DFT results

Q: What does transition-state theory on optB88-vdW//r²SCAN+rVV10 give for the reaction [C2H2N3]* + Hf(NMe2)4 → NMe2* + [C2H2N3]Hf(NMe2)3 (Hf(NMe2)4 = tetrakis(dimethylamido)hafnium) at a full inhibitor layer of 1,2,4-triazole (bound by triazole + OH* → C2H2N3* + H2O; 3.4 per nm²) on OH-terminated amorphous SiO2 (4.1 OH nm⁻²) (in-plane cell area 1.45 nm², pressure of the gas 10 Pa) (remark: not checked against measurements; one patch of a glass that a learned potential made; the slab has a lower form; with estimated vibrations)?
A: The Arrhenius activation energy of desorption of the gaseous product (250 °C) is 1.19 eV and the log10 of the rate constant of desorption of the gaseous product in s⁻¹ (250 °C) is 8.9.

Task: estimate the transition-state theory on ωB97M-V//r²SCAN+rVV10 result for the reaction NH2* + CF3COOH → O2CCF3* + NH3 on amorphous Si3N4 with 4.3 NH2 and 4.3 NH per nm² (1.16 nm² cell, gas at 10 Pa) (remark: not checked against measurements; its edge-sharing tetrahedra may be unusually reactive; one patch of a glass that a learned potential made; the slab has a lower form).
Answer: Arrhenius activation energy of desorption of the gaseous product (250 °C) 0.38 eV and log10 of the rate constant of desorption of the gaseous product in s⁻¹ (250 °C) 11.4

Task: estimate the transition-state theory on ωB97M-V//r²SCAN+rVV10 result for the reaction O-H* + Hf(MeCp)2Me2 → O-Hf(MeCp)2Me* + CH4 (Hf(MeCp)2Me2 = dimethylbis(methylcyclopentadienyl)hafnium) on OH-terminated amorphous HfO2 (6.7 OH nm⁻²) (in-plane cell area 1.19 nm², pressure of the gas 10 Pa) (remark: not checked against measurements; one patch of a glass that a learned potential made).
Answer: Arrhenius activation energy of desorption of the gaseous product (250 °C) 0.20 eV and log10 of the rate constant of desorption of the gaseous product in s⁻¹ (250 °C) 11.0